- NaAlB$_2$O$_5$ in Cc, monoclinic: r2SCAN shear modulus 15 GPa, Young's modulus 40 GPa
- TlLu$_2$AsS$_2$ in P-3m1, trigonal: HSE06 theoretical band gap 1.28 eV
- Pt$_2$CuIn in P4/mmm, tetragonal: r2SCAN formation energy -0.43 eV/atom
- orthorhombic tin monosulfide in Pnma, orthorhombic: PBE net magnetic moment 0.00 μB/atom
- gadolinium oxyhydride (GdHO) in F-43m, cubic: PBE largest atomic moment 6.79 μB, magnetisation 0.00 T, lead of parallel spins over the best other order -10 meV per magnetic atom
- LaInSiO5 in C2/c: HSE06 theoretical band gap 5.40 eV
- CuNi$_3$O$_4$ in I4/mmm, tetragonal: r2SCAN volume 9.1 Å³/atom
- RaGe$_2$ in I4$_1$/amd, tetragonal: r2SCAN volume 30.3 Å³/atom
- NaMn2AlO6 in Cmcm: r²SCAN+rVV10 (remark: the magnetic order is undecided) largest atomic moment 2.54 μB, magnetisation 0.00 T, lead of parallel spins over the best other order 0.0 meV per magnetic atom
- CsLiCd3S4 in R3m: HSE06 theoretical band gap 2.41 eV
- CuPtAsS2 in Cmc21: PBE formation energy -0.39 eV/atom
- Rb2NiF5 in P4/mmm: HSE06 largest atomic moment 0.85 μB, magnetisation 0.00 T, lead of parallel spins over the best other order -65 meV per magnetic atom